First-principles data

Calculations on the Os_i defect in diamond cubic Si (charge -1, spin 1/2, about D2d symmetry, nucleus: Si with 4 Si at 2.35 to 2.36 Å, 5.95 Å from the atom with the most spin, mean of 8 alike) with PBEsol on HSE06 geometries (remark: the isotropic part lacks core polarization) yield a Fermi-contact hyperfine coupling a for silicon-29 of -8.31 MHz and an A_dip(²⁹Si) (A∥ = A_iso + 2A_dip) of -0.64 MHz. With DFT-r2SCAN, we obtain for an O atom (bonded to 2 In and 2 Ga at 1.94 to 2.22 Å) in amorphous In-Ga mixed oxide with a molar In-to-Ga ratio of 2:1 (quenched structure 1, no defects) (remark: such values missed their lab check; a learned potential made the glass) a C_Q(¹⁷O) of -2.20 MHz and a η (EFG) of 0.22. With r²SCAN+rVV10, we obtain for wurtzite Al0.67Sc0.33N with Y on 8.33% of the cation sites ((0001) film at +3% biaxial strain, one quasi-random Al28Sc16Y4N48 cell) (remark: not checked against measurements) a unit-cell dimension a of 3.426 Å and a lattice parameter c of 4.789 Å. Calculations on oxygen vacancy with 2 incorporated fluorine atoms near the interface of amorphous Al2O3 on amorphous InGaZnO4 (at a depth of 6.4 Å in amorphous InGaZnO4 from interface 1) with DFT-r2SCAN (remark: one site in one model; the defect moves or rebonds away from this site; a lower structure may be missing; not checked against measurements) yield a F binding energy, positive when bound, referenced to 2 separate F_i 6.3 Å into a-InGaZnO4, EF at the VBM of a-InGaZnO4 of -0.94 eV and a dissociation energy into 2 separate interstitial F atoms 6.3 Å into amorphous InGaZnO4 (positive if bound), Fermi level at midgap in amorphous InGaZnO4 of 0.61 eV. Calculations on randomly placed Pd atoms on Si sites in hexagonal Pd2Si [P-62m, hexagonal] (10% of Si sites, equivalent to 3.2 per 100 total lattice sites, no thermal vibrations, isotropic average) with r²SCAN + Kubo-Greenwood on PBEsol geometries (remark: not checked against measurements; part may come from the host's own distortion; many defects may have changed form on relaxing) yield a residual (zero-temperature) resistivity of 72.7 μΩ cm and a specific residual resistivity of the defects ρ0/c of 23 μΩ cm per % of sites. With r²SCAN on r²SCAN+rVV10 geometries, we obtain for the reaction Si-O + NH3 → Si-NH2 + H-O of one molecule with one Si-O bond in SiO2 (amorphous, ordinary density, from bond switching) (for cleavage of one 1.63 Å bond selected for a low transition-state energy, where the attacked Si has 4 O neighbors and the departing O has 2 Si neighbors, with an Si–O–Si angle of 131°) (remark: the same calculation in r2SCAN+rVV10 missed its lab check on reaction energies; the glass is a bond-switching model) a reaction energy relative to the gas-phase molecule and the pristine glass (negative = exothermic) of 0.11 eV. With DFT-PBEsol, we obtain for Si on Ni's site paired with one Ni vacancy in orthorhombic Ni2Si [Pnma, orthorhombic] (remark: the same calculation in r2SCAN missed its lab check on diffusion in compounds) an Em (∥ a) of 1.48 eV, an activation energy for diffusion along a (formation + migration), stoichiometric crystal at 300 °C of 4.43 eV, an Em (∥ a) from the lowest metastable minimum on the path of 1.25 eV, a migration barrier along b of 1.41 eV, an E_f + Em for diffusion along [010], stoichiometric crystal at 300 °C of 4.36 eV and a migration barrier along the b axis relative to the lowest metastable state on the path of 0.95 eV. Calculations on interstitial H in amorphous In-Zn oxide (In:Zn = 1:1) (162-atom sample no. 5, Fermi level at the conduction band minimum, against ½H2) with DD-PBE0 (remark: a learned potential made the glass; the activation energy is too high, to judge by measurements) yield an E_form,min + E_mig (long-range), charge +1 of 0.16 eV. With ωB97M-V//r²SCAN+rVV10, we obtain for adsorbed MoOCl4 on a bare α-MoO3 (010) surface (0.77 intact molecules per nm²) (remark: not checked against measurements) an adsorption energy (negative if bound) of -0.74 eV. Calculations on gaseous SiBr2 (10 Pa diluted in 100 Pa N2) with unimolecular rate theory on PBE0-D3(BJ) (remark: the same calculation in ωB97M-V missed its lab check on main-group rates) yield a log10 of an upper bound on the summed rates of all one-step unimolecular decomposition channels in s⁻¹ at 100 °C of -39.7, a log10 of an upper bound on the summed rates of all one-step unimolecular decomposition channels in s⁻¹ at 200 °C of -29.3, a log10 of an upper bound on the summed rates of all one-step unimolecular decomposition channels in s⁻¹ at 300 °C of -22.6 and a log10 of an upper bound on the summed rates of all one-step unimolecular decomposition channels in s⁻¹ at 400 °C of -17.9. Calculations on the H_i–H_i center in monoclinic HfO2 [P2_1/c, monoclinic] (total spin moment of 0 μB in the 0 charge state and 1 μB in the -1 charge state) with DD-r²SCAN (remark: one charge is never the lowest (negative U); one vibration describes it poorly; the host also self-traps holes; such values missed their lab check) yield a FWHM at 0 K of the luminescence from hole capture by a centre of charge -1 of 0.70 eV. Calculations on gaseous GeH2I (name: iodogermyl radical) with ωB97X-D3(BJ) yield a stockholder (Hirshfeld) charge on Ge of 0.20 e, a charge on each hydrogen atom by Hirshfeld partitioning of -0.04 e, a stockholder (Hirshfeld) charge on I of -0.10 e, a Hirshfeld spin on Ge of 0.72, a Hirshfeld spin on each H of 0.06 and a Hirshfeld spin on I of 0.15.